Relaxed structures from a DFT study of As on P's site at the In core of the 30° Shockley partial in InP (F-43m)

They can include metastable forms and reference structures, such as a clean host or a free molecule. Learned potentials proposed many of the starting structures, and made any amorphous part.

The defect in the dipole's cell (AsIn288P287), relaxed in r2SCAN:
576
Lattice="22.3452 -20.4671 0.9988 21.172 20.4671 -0.9253 0 0 16.707" pbc="T T T"
P 13.007 9.787 -0.405
In 27.548 7.219 -0.256
P 27.513 9.775 -0.256
In 15.435 10.631 -0.274
In 29.908 10.642 -0.34
P 17.895 6.388 -0.228
P 25.142 6.373 -0.196
In 20.314 7.227 -0.192
P 20.285 9.783 -0.206
In 22.698 10.629 -0.202
P 15.469 13.192 -0.247
P 22.7 13.185 -0.161
In 17.893 14.044 -0.17
In 25.105 14.036 -0.196
In 25.217 3.818 -0.137
P 17.97 16.602 -0.074
P 25.132 16.591 -0.112
In 20.393 17.47 -0.053
In 15.859 0.442 0.033
In 22.938 0.414 0.022
P 13.522 -0.48 0.14
In 27.993 -2.977 0.233
As 32.984 -3.733 0.349
In 13.548 -3.036 0.294
P 30.519 -7.242 0.391
In 11.177 -6.569 0.486
In 32.95 -6.376 0.485
P 11.227 -4.053 0.496
P 8.737 -7.283 0.622
In 6.348 -3.006 0.741
In 35.481 -2.908 0.864
P 6.396 -0.442 0.875
In 4.062 0.47 0.997
P 42.967 -0.439 1.103
In 40.573 0.426 1.171
P 4.409 3.004 1.248
P 35.637 -0.378 1.287
In 6.86 3.834 1.307
P 6.922 6.389 1.422
In 35.927 3.885 1.52
P 9.977 -0.638 1.633
P 35.969 6.437 1.56
In 9.36 7.205 1.618
P 11.893 2.921 1.718
P 33.523 3.124 1.69
In 31.146 7.286 1.703
P 31.13 9.833 1.732
In 11.799 10.663 1.67
In 14.303 3.826 1.843
P 14.245 6.382 1.763
P 28.761 6.388 1.827
P 16.655 9.786 1.825
In 26.311 10.627 1.839
In 28.825 3.827 1.887
P 21.524 6.377 1.903
In 16.67 7.229 1.851
In 23.936 7.223 1.893
P 23.904 9.78 1.883
In 19.075 10.633 1.881
P 19.094 13.191 1.922
P 26.305 13.183 1.877
In 21.508 14.045 1.938
P 31.258 -0.442 1.984
P 19.182 2.976 1.952
P 26.426 2.97 1.956
In 21.596 3.822 1.967
P 21.57 16.603 2.032
In 23.98 17.469 2.003
P 24.173 -0.441 2.107
In 12.246 0.411 2.143
In 19.345 0.427 2.132
In 26.573 0.416 2.07
P 16.945 -0.428 2.184
P 19.532 -17.481 2.3
In 21.937 -16.618 2.252
P 22.006 -14.06 2.337
In 24.421 -13.21 2.342
In 21.994 -6.392 2.339
P 21.926 -3.837 2.262
In 17.101 -2.981 2.299
In 24.339 -2.992 2.268
In 33.511 0.657 2.336
In 17.2 -13.193 2.399
P 24.444 -10.651 2.373
P 17.201 -10.638 2.428
In 19.609 -9.794 2.377
In 26.865 -9.806 2.417
P 19.583 -7.238 2.358
P 26.855 -7.248 2.385
In 14.752 -6.405 2.449
P 14.707 -3.848 2.409
P 29.218 -3.838 2.361
In 31.629 -2.936 2.43
In 29.278 -6.395 2.46
In 9.963 -3.103 2.479
P 31.728 -10.688 2.562
In 12.374 -9.82 2.568
P 12.356 -7.27 2.611
P 34.169 -7.232 2.609
In 7.533 -6.436 2.718
In 36.601 -6.402 2.829
P 7.56 -3.884 2.778
In 7.827 0.43 2.805
P 36.679 -3.843 2.938
In 39.121 -3.007 3.028
P 2.978 -0.438 3.104
P 39.378 -0.457 3.242
In 0.59 0.437 3.165
In 36.989 0.383 3.357
P 8.137 2.93 3.379
P 37.102 2.966 3.575
In 10.594 3.726 3.746
P 10.586 6.309 3.729
In 34.774 7.268 3.666
In 32.38 3.986 3.805
P 32.344 6.515 3.795
In 13.003 7.21 3.836
P 13.01 9.782 3.777
In 29.925 10.657 3.832
In 27.555 7.237 3.916
P 27.524 9.794 3.919
In 15.433 10.637 3.904
P 15.458 13.199 3.932
P 15.526 2.97 3.969
P 30.032 2.976 3.965
In 17.953 3.818 4.026
In 25.216 3.823 4.036
P 17.888 6.375 3.951
P 25.151 6.38 3.978
In 20.308 7.223 3.986
P 20.287 9.781 3.97
In 22.701 10.633 3.975
P 22.716 13.193 4.015
In 17.883 14.041 4.013
In 25.125 14.052 3.98
In 30.117 0.399 4.109
P 22.814 2.971 4.062
P 17.954 16.598 4.122
P 25.193 16.614 4.063
In 20.372 17.465 4.131
P 20.58 -0.438 4.206
P 27.729 -0.449 4.197
In 15.66 0.425 4.235
In 22.974 0.419 4.187
P 23.133 -17.473 4.339
In 25.553 -16.61 4.343
In 20.718 -2.989 4.345
In 18.321 -16.626 4.399
P 25.63 -14.054 4.435
In 20.797 -13.208 4.431
P 23.206 -7.243 4.436
In 18.377 -6.395 4.45
P 18.316 -3.841 4.38
P 25.555 -3.846 4.379
In 27.972 -2.992 4.422
P 13.221 -0.436 4.369
P 18.39 -14.063 4.475
In 28.054 -13.207 4.501
P 20.812 -10.648 4.464
P 28.092 -10.645 4.517
In 16.001 -9.8 4.527
In 23.226 -9.8 4.457
P 15.975 -7.248 4.52
In 25.626 -6.402 4.462
In 13.475 -2.987 4.476
P 13.602 -10.655 4.623
In 30.52 -9.795 4.629
P 30.534 -7.222 4.568
P 32.992 -3.728 4.553
In 11.114 -6.36 4.672
In 32.953 -6.312 4.66
P 11.058 -3.768 4.69
P 8.732 -7.256 4.797
In 6.436 -2.998 4.909
In 35.46 -2.965 5.026
P 6.741 -0.439 4.999
In 4.296 0.429 5.139
In 33.596 0.653 5.133
P 42.888 -0.442 5.295
In 40.498 0.43 5.376
P 4.448 2.984 5.414
P 35.845 -0.467 5.486
In 6.885 3.819 5.464
P 6.934 6.381 5.585
In 35.953 3.896 5.681
P 35.977 6.445 5.743
In 9.366 7.208 5.786
In 11.796 10.675 5.84
P 11.842 2.887 5.925
P 33.565 3.105 5.862
P 14.232 6.358 5.946
In 31.139 7.297 5.901
P 31.127 9.841 5.913
In 14.274 3.794 6.033
In 28.811 3.836 6.031
P 28.755 6.395 6
In 16.659 7.217 6.027
P 16.651 9.777 5.999
In 26.31 10.621 6.016
P 19.189 2.975 6.126
P 26.415 2.972 6.13
In 21.601 3.821 6.142
P 21.526 6.376 6.078
In 23.938 7.221 6.066
P 23.902 9.777 6.059
In 19.073 10.626 6.057
P 19.097 13.185 6.094
P 26.299 13.176 6.059
In 21.511 14.044 6.108
P 31.468 -0.38 6.179
P 21.579 16.603 6.198
In 23.987 17.479 6.161
P 16.967 -0.437 6.28
P 24.145 -0.445 6.3
In 19.361 0.425 6.266
In 26.535 0.418 6.27
In 21.924 -16.614 6.432
P 21.92 -3.839 6.449
P 19.516 -17.479 6.478
P 22.001 -14.056 6.514
In 24.415 -13.198 6.521
P 24.447 -10.641 6.548
P 19.58 -7.237 6.543
In 21.992 -6.394 6.521
P 14.708 -3.858 6.535
P 29.257 -3.813 6.528
In 17.1 -2.989 6.454
In 24.332 -2.994 6.452
In 17.207 -13.189 6.577
P 17.203 -10.635 6.613
In 19.611 -9.792 6.558
In 26.869 -9.796 6.596
P 26.866 -7.235 6.561
In 14.757 -6.413 6.606
In 29.29 -6.376 6.635
In 31.681 -2.904 6.574
In 12.103 0.403 6.564
P 31.73 -10.685 6.735
In 12.374 -9.826 6.704
P 12.359 -7.276 6.699
P 34.163 -7.218 6.777
In 7.527 -6.451 6.907
In 9.928 -3.102 6.918
In 36.596 -6.401 7.019
P 7.529 -3.904 6.999
P 36.65 -3.843 7.132
In 39.089 -2.992 7.211
P 3.01 -0.426 7.192
In 7.684 0.448 7.232
In 0.613 0.437 7.281
P 39.314 -0.44 7.465
In 36.922 0.454 7.609
P 8.092 2.967 7.581
P 9.933 -0.629 7.744
P 37.101 3.009 7.764
In 34.761 7.281 7.842
In 10.562 3.746 7.942
P 10.576 6.324 7.907
P 13.007 9.79 7.948
In 32.364 3.904 7.952
P 32.352 6.458 7.961
In 12.998 7.218 8.01
In 29.908 10.642 8.013
P 15.556 2.974 8.142
P 29.997 3.004 8.127
P 17.896 6.388 8.126
In 27.547 7.222 8.097
P 20.286 9.782 8.148
P 27.512 9.778 8.098
In 15.436 10.632 8.079
P 15.468 13.194 8.107
In 30.176 0.456 8.207
P 22.809 2.968 8.243
In 17.969 3.836 8.197
In 25.215 3.819 8.216
P 25.141 6.375 8.157
In 20.315 7.227 8.162
In 22.699 10.628 8.152
P 22.701 13.185 8.193
In 17.892 14.043 8.184
In 25.106 14.036 8.157
P 25.134 16.591 8.242
P 27.782 -0.433 8.341
P 17.968 16.601 8.28
In 20.391 17.47 8.301
P 20.531 -0.433 8.392
In 15.859 0.441 8.387
In 22.936 0.415 8.374
P 23.141 -17.474 8.504
In 25.562 -16.613 8.501
In 20.697 -2.985 8.523
P 13.522 -0.481 8.493
In 18.331 -16.618 8.585
P 25.633 -14.056 8.6
In 20.8 -13.205 8.612
P 20.819 -10.646 8.641
In 23.232 -9.797 8.636
P 23.215 -7.24 8.612
In 18.362 -6.39 8.629
In 25.633 -6.393 8.637
P 18.291 -3.833 8.559
P 25.574 -3.837 8.551
In 13.549 -3.036 8.648
In 27.994 -2.978 8.585
P 18.394 -14.058 8.655
In 28.061 -13.22 8.668
P 28.093 -10.655 8.691
In 15.984 -9.795 8.706
P 15.954 -7.238 8.701
P 30.53 -7.226 8.744
P 32.979 -3.741 8.719
P 13.574 -10.628 8.801
In 30.519 -9.8 8.804
In 11.177 -6.569 8.839
In 32.95 -6.32 8.837
P 11.227 -4.052 8.849
P 8.737 -7.283 8.975
In 6.349 -3.005 9.094
In 35.419 -2.926 9.207
P 6.397 -0.442 9.228
In 4.063 0.471 9.35
P 42.966 -0.439 9.457
In 40.57 0.425 9.525
P 35.621 -0.394 9.637
P 4.41 3.005 9.601
In 6.861 3.835 9.66
P 6.923 6.391 9.775
In 35.926 3.886 9.874
P 35.969 6.438 9.913
P 9.978 -0.638 9.987
P 33.521 3.128 10.042
In 9.361 7.208 9.97
In 11.797 10.674 10.017
P 11.893 2.921 10.071
P 14.246 6.381 10.115
In 31.145 7.287 10.056
P 31.13 9.834 10.085
In 14.304 3.825 10.196
In 28.822 3.83 10.237
P 28.76 6.39 10.179
In 16.67 7.229 10.204
In 23.936 7.223 10.247
P 16.656 9.786 10.177
P 23.904 9.78 10.238
In 19.076 10.633 10.234
In 26.311 10.627 10.194
P 26.306 13.183 10.231
P 31.261 -0.45 10.328
P 19.182 2.976 10.306
P 26.424 2.971 10.308
In 21.595 3.822 10.321
P 21.524 6.377 10.257
P 19.094 13.19 10.274
In 21.509 14.045 10.29
In 26.571 0.417 10.42
P 21.572 16.602 10.383
In 23.981 17.469 10.355
P 16.945 -0.428 10.538
P 24.17 -0.441 10.459
In 12.246 0.41 10.497
In 19.345 0.427 10.486
In 21.937 -16.618 10.606
P 21.923 -3.838 10.614
In 24.335 -2.992 10.619
P 19.532 -17.482 10.654
P 22.007 -14.06 10.691
In 24.422 -13.209 10.696
P 24.445 -10.651 10.726
In 19.609 -9.794 10.73
P 19.582 -7.238 10.712
P 26.856 -7.247 10.737
In 21.994 -6.393 10.692
P 29.23 -3.837 10.706
In 17.101 -2.981 10.653
In 31.651 -2.949 10.735
In 33.508 0.661 10.683
In 17.2 -13.193 10.753
P 17.201 -10.638 10.781
In 26.866 -9.806 10.77
In 14.752 -6.405 10.802
In 29.278 -6.393 10.812
P 14.707 -3.848 10.763
In 9.964 -3.103 10.832
P 31.729 -10.684 10.914
In 12.374 -9.82 10.922
P 12.356 -7.269 10.964
P 34.165 -7.218 10.954
In 7.533 -6.436 11.072
P 7.561 -3.884 11.132
In 36.599 -6.397 11.183
In 7.828 0.43 11.158
P 36.66 -3.838 11.279
In 39.107 -3.007 11.374
P 2.978 -0.438 11.457
In 0.59 0.437 11.518
P 39.372 -0.458 11.595
In 36.98 0.374 11.708
P 8.137 2.93 11.732
P 37.099 2.959 11.926
In 34.773 7.269 12.019
In 10.594 3.726 12.098
P 10.586 6.309 12.081
P 32.344 6.516 12.148
P 13.01 9.781 12.121
In 32.379 3.988 12.158
In 13.003 7.21 12.185
In 29.925 10.657 12.186
P 15.526 2.97 12.322
P 30.031 2.976 12.312
P 17.888 6.375 12.305
P 25.151 6.38 12.332
In 20.308 7.223 12.34
In 27.555 7.237 12.271
P 20.287 9.781 12.324
P 27.524 9.793 12.273
In 15.433 10.638 12.255
In 22.701 10.633 12.329
P 15.458 13.2 12.283
In 25.125 14.052 12.333
In 30.113 0.4 12.448
P 22.814 2.971 12.416
In 17.953 3.818 12.38
In 25.216 3.823 12.39
P 22.716 13.193 12.368
In 17.883 14.041 12.364
P 25.193 16.614 12.416
P 27.726 -0.45 12.545
In 22.974 0.419 12.54
P 17.955 16.599 12.463
In 20.372 17.465 12.48
P 20.58 -0.438 12.559
In 15.66 0.425 12.589
P 23.133 -17.473 12.692
In 25.553 -16.611 12.696
P 18.316 -3.841 12.733
P 25.553 -3.847 12.726
In 20.718 -2.989 12.699
P 13.221 -0.436 12.723
In 18.317 -16.628 12.751
P 18.389 -14.065 12.828
P 25.63 -14.054 12.789
In 20.796 -13.209 12.784
P 20.812 -10.649 12.817
In 23.226 -9.801 12.81
P 23.206 -7.244 12.789
In 18.377 -6.395 12.803
In 25.625 -6.403 12.814
In 13.475 -2.987 12.83
In 27.969 -2.993 12.762
In 28.054 -13.208 12.855
P 28.092 -10.646 12.87
In 16.001 -9.8 12.881
P 15.975 -7.248 12.873
P 30.533 -7.223 12.919
P 32.992 -3.728 12.876
P 13.601 -10.655 12.977
In 30.52 -9.796 12.983
In 11.114 -6.36 13.026
In 32.953 -6.312 13.012
P 11.058 -3.768 13.044
P 8.732 -7.256 13.151
In 6.436 -2.998 13.262
In 35.458 -2.965 13.38
P 6.741 -0.439 13.352
In 4.296 0.429 13.492
In 33.593 0.657 13.48
P 42.887 -0.442 13.647
In 40.497 0.429 13.727
P 35.838 -0.467 13.842
P 4.447 2.983 13.767
In 6.885 3.817 13.817
P 6.934 6.379 13.938
In 35.952 3.897 14.031
P 35.977 6.446 14.095
In 9.365 7.205 14.139
P 33.564 3.107 14.215
In 11.8 10.665 14.187
P 11.841 2.887 14.279
P 14.231 6.359 14.298
In 31.139 7.297 14.255
P 31.127 9.841 14.267
In 14.274 3.795 14.386
In 28.813 3.832 14.383
P 21.526 6.376 14.432
P 28.756 6.392 14.353
In 16.658 7.217 14.379
In 23.938 7.221 14.42
P 16.65 9.778 14.351
P 23.902 9.777 14.413
In 19.072 10.627 14.41
In 26.31 10.621 14.37
P 19.096 13.186 14.447
P 26.299 13.175 14.413
P 31.456 -0.361 14.521
P 19.19 2.975 14.48
P 26.416 2.971 14.483
In 21.602 3.821 14.496
In 21.51 14.045 14.461
P 21.578 16.603 14.549
In 23.986 17.478 14.513
P 16.967 -0.437 14.634
In 19.362 0.425 14.621
In 26.536 0.416 14.622
P 24.145 -0.446 14.653
P 19.515 -17.479 14.83
In 21.923 -16.615 14.785
P 21.922 -3.839 14.802
In 17.101 -2.989 14.808
In 24.334 -2.995 14.804
P 22 -14.057 14.868
In 17.207 -13.189 14.929
In 24.414 -13.199 14.874
P 24.445 -10.642 14.902
In 19.611 -9.793 14.911
In 26.867 -9.798 14.95
P 19.58 -7.237 14.897
P 26.864 -7.237 14.914
In 21.992 -6.394 14.874
P 14.709 -3.857 14.889
P 29.238 -3.817 14.871
In 31.643 -2.884 14.861
In 12.103 0.403 14.918
P 17.203 -10.635 14.966
In 14.757 -6.413 14.96
In 29.289 -6.381 14.986
P 31.73 -10.688 15.088
In 12.374 -9.826 15.057
P 12.359 -7.277 15.053
P 34.168 -7.232 15.121
In 7.527 -6.451 15.261
In 9.927 -3.102 15.272
In 36.598 -6.401 15.373
P 7.529 -3.904 15.353
P 36.665 -3.843 15.478
P 3.009 -0.426 15.545
In 39.101 -2.993 15.556
In 0.612 0.436 15.634
In 7.683 0.448 15.586
P 39.317 -0.441 15.817
P 8.092 2.966 15.935
In 36.927 0.46 15.958
P 9.933 -0.629 16.097
P 37.102 3.014 16.115
In 34.761 7.281 16.196
In 10.562 3.745 16.295
In 32.365 3.902 16.308
P 10.576 6.323 16.261
P 32.352 6.457 16.315
In 12.998 7.216 16.364
P 15.555 2.975 16.495
P 29.997 3.003 16.482
In 30.173 0.454 16.565
P 22.81 2.967 16.597
In 17.968 3.837 16.55
P 20.533 -0.433 16.745
P 27.78 -0.434 16.695
P 23.139 -17.475 16.857
In 18.332 -16.616 16.937
In 25.561 -16.615 16.854
P 18.293 -3.833 16.913
P 25.574 -3.838 16.905
In 20.7 -2.985 16.876
P 18.394 -14.056 17.008
P 25.631 -14.059 16.954
In 20.8 -13.204 16.965
In 28.059 -13.225 17.021
P 28.087 -10.662 17.044
P 20.819 -10.646 16.994
In 23.232 -9.797 16.99
P 23.215 -7.24 16.966
In 18.362 -6.39 16.982
In 25.633 -6.394 16.991
In 15.984 -9.795 17.059
P 15.954 -7.238 17.055
P 13.574 -10.629 17.155
In 30.512 -9.812 17.158
